crystal, method, remark, result
O vacancy holding one H in amorphous In-Ti oxide (In:Ti = 5:1), HSE06 (relaxed in HSE06), "a learned potential made the glass; not checked against measurements; leaves out levels buried in the valence band; some of its traps are shallow in r2SCAN, and may ionise in a larger cell", "σ(occupied KS defect level) over sites, q = -1 0.19 eV"
V_O in amorphous In-Y-O (In:Y = 5:1 at. ratio), DFT-HSE06, "a learned potential made the glass; probably too shallow; leaves out levels buried in the valence band; some of its traps are shallow in r2SCAN, and may ionise in a larger cell", "σ(occupied KS defect level) over sites, q = 0 0.28 eV"
H interstitial in amorphous In-Hf-O (In:Hf = 5:1), DFT-r2SCAN, "a learned potential made the glass; not checked against measurements; leaves out levels buried in the valence band; some of its traps are shallow in r2SCAN, and may ionise in a larger cell", "site-to-site scatter (1σ) of the occupied KS defect level, charge state -1, hydroxyl and two trapped electrons 0.26 eV"
O vacancy holding one H in amorphous In-Sc oxide (In:Sc = 5:1), HSE06 (relaxed in HSE06), "a learned potential made the glass; not checked against measurements; leaves out levels buried in the valence band; some of its traps are shallow in r2SCAN, and may ionise in a larger cell", "σ(occupied KS defect level) over sites, q = -1 0.29 eV"
V_O in amorphous Sn-Zn-O (Sn:Zn = 2:1 at. ratio), HSE06 (relaxed in HSE06), "a learned potential made the glass; probably too shallow; leaves out levels buried in the valence band; some of its traps are shallow in r2SCAN, and may ionise in a larger cell", "σ(occupied KS defect level) over sites, q = 0 0.37 eV"